formula & space group & system & functional & remark & a [Å] & length of lattice vector c [Å] & density ρ [g/cm^3] & mean NN distance [Å] & shortest bond length from Cu to its first coordination sphere [Å] & longest Cu bond length in the first coordination shell [Å] \\
\hline
tetragonal Cu8V & I4/mmm, no. 139 & uniaxially strained by +3% along [001] & DFT (PBEsol) & not the ground state & 7.521 & 3.735 & 8.793 & 2.491 & 2.478 & 2.586 \\